First-principles data

formula; space group; case; theory; remark; result; lab value
cubic V; No. 229; -; LDA; -; density of electronic states g(E) within roughly 0.4 eV on either side of the Fermi level 1.523 states/eV per atom; -
rock-salt TaC; No. 225; +1.6% biaxial strain in the (001) plane; MACE-MPA-0 (machine-learned potential); without LO-TO splitting; highest phonon wavenumber at q = 0 (without LO–TO splitting) 454 1/cm; -
tetragonal Cd₂TeS; No. 115; -; WC; doubtful: it includes the strain energy of another functional's geometry; enthalpy of mixing ΔH_mix from the F4̄3m end members CdTe and CdS 37.47 meV/atom; -
cubic Al₃Ag; No. 221; on the lattice of CuAl3; LDA; -; calculated VBM–CBM gap 0.00 eV; -
tetragonal TiSiC; No. 119; -; PBEsol; -; frequency of the lowest Γ-point optical mode (negative values denote imaginary frequencies) -179.8 1/cm; -
In3AlSb4; P-4m2; -; PBEsol; -; volume per atom 33.2 Å^3/atom; -
cubic BAs; -; +2.25% biaxial strain in the (001) plane; mBJ; -; calculated smallest direct gap 3.399 eV; unstrained BAs (F-43m): smallest direct gap 4.12 eV (298 K, ellipsometry)
LaOCl; P4/nmm; -; HSE06@PBE; -; calculated smallest direct gap 6.183 eV; -
tetragonal Co₂IrTa; No. 123; -; PBEsol; -; "density of electronic states g(E) within roughly 0.2 eV on either side of the Fermi level 0.793 states/eV per atom; mean carrier speed at the Fermi energy 3.166 10⁵ m/s; VRH shear modulus G 166.5 GPa; Young's modulus (Voigt–Reuss–Hill average) 421.0 GPa; single-crystal elastic constant C11 463.5 GPa; single-crystal elastic constant C12 253.3 GPa"; -
trigonal Zn₂STe; No. 156; -2% biaxial strain in the (0001) plane; PBEsol; -; "VRH shear modulus G 27.22 GPa; Young's modulus (Voigt–Reuss–Hill average) 72.09 GPa; single-crystal elastic constant C11 108.3 GPa; single-crystal elastic constant C12 51.37 GPa; single-crystal elastic constant C13 40.71 GPa; single-crystal elastic constant C33 132.7 GPa"; -
zinc-blende AlAs; F-43m; -0.8% uniaxial strain along [001]; PET-OMAD-S (machine-learned potential); -; "average lattice thermal conductivity at 300 K 63.92 W m-1 K-1; lattice thermal conductivity perpendicular to the c axis at 300 K 64.08 W m-1 K-1; κph ∥ c at 300 K 63.61 W m-1 K-1; mean κ_lat of the monoisotopic crystal at T = 300 K 63.92 W m-1 K-1"; "unstrained AlAs (F-43m): thermal conductivity 0.8 W/(cm K) (300 K); unstrained AlAs (zincblende, F-43m): thermal conductivity 0.8 W/(cm K), thermal conductivity 0.91 W/(cm K) (300 K)"
hexagonal MoTiN₂; No. 187; -; PBEsol; -; frequency of the lowest Γ-point optical mode (negative values denote imaginary frequencies) 246.8 1/cm; -